Computed values

PBEsol + SOC predicts that Sn3Ge (space group P-4m2) has a phonon energy at 50% accumulation of the 77 K electrical resistivity of 5.6 meV. r²SCAN+rVV10 and r²SCAN gives C7H5NdO7S (space group P-1) a Fröhlich α (electrons) of 9.46, an α<sub>h</sub> of 7.75 and an effective LO phonon energy ħω_LO of 45 meV.